Computed values

formula & symmetry & method & electrons per atom (filled shells, Ba 5p) & band centre from the valence band top (filled shells, Ba 5p) [eV] & electrons per atom (filled shells, Gd 5d) & band centre from the valence band top (filled shells, Gd 5d) [eV] & electrons per atom (filled shells, Gd 4f) & band centre from the valence band top (filled shells, Gd 4f) [eV] \\
\hline
BaGdZn$_{3}$GaO$_{7}$ & P6$_{3}$mc, No. 186 & DFT-r2SCAN & 5.9 & -11.68 & 1.2 & -2.85 & 7.1 & -2.13 \\